Simulation summary

| Formula | Space group | Method | Result |
|---|---|---|---|
| rhombohedral CoPdSi4 | R-3m, No. 166 | r²SCAN | bulk modulus K 165 GPa |
| orthorhombic HfNiRhIr | Pmmm, No. 47 | r²SCAN | position of the reflectivity dip 660 nm; minimum reflectance of the dip 47 % |